Simulation summary

We ran DFT-r2SCAN on Mg5Au2Bi2 (space group Cmce) and found that its imaginary part of the dielectric constant due to interband transitions at 0.5 eV is 109, its imaginary part of the dielectric constant due to interband transitions at 0.75 eV is 64, its imaginary part of the dielectric constant due to interband transitions at 1 eV is 40, its imaginary part of the dielectric constant due to interband transitions at 1.25 eV is 39, its imaginary part of the dielectric constant due to interband transitions at 1.5 eV is 35 and its imaginary part of the dielectric constant due to interband transitions at 2 eV is 29.
When Y3AlVS7 (yttrium aluminum vanadium sulfide) (space group P6_3, No. 173) is calculated with DFT-r2SCAN, the Y 4d orbital occupancy per atom is 1.7, the Al 3p orbital occupancy per atom is 1.6, the V 3d orbital occupancy per atom is 3.8, the DOS-weighted average of E − E_VBM over occupied V 3d states is -1.44 eV, the S 3p orbital occupancy per atom is 4.8 and the DOS-weighted average of E − E_VBM over occupied S 3p states is -3.48 eV.
When La2Sc2Ga2O (lanthanum scandium gallium oxide) (space group I4/mmm, No. 139) is calculated with DFT-r2SCAN, the imaginary part of the dielectric constant due to interband transitions at 0.5 eV is 20, the imaginary part of the dielectric constant due to interband transitions at 0.75 eV is 38, the imaginary part of the dielectric constant due to interband transitions at 1 eV is 39, the imaginary part of the dielectric constant due to interband transitions at 1.25 eV is 31, the imaginary part of the dielectric constant due to interband transitions at 1.5 eV is 20 and the imaginary part of the dielectric constant due to interband transitions at 2 eV is 15.
When the Ca-Mg-In compound CaMgIn5 (space group P4/mmm, No. 123) is calculated with DFT-r2SCAN, the nearest-neighbour Mg–In distance is 2.95 Å, the first-neighbor distance r(In–In) is 3.23 Å and the nearest-neighbour Ca–In distance is 3.28 Å.